{"compound": "Ca₃Au₂AgIn₃", "space_group": "No. 157", "system": "Au_In[0], 27-atom supercell, elemental reference states", "method": "r²SCAN+D3(BJ)+SOC", "remark": "doubtful: it includes the strain energy of another functional's geometry", "formation enthalpy [eV]": 0.06}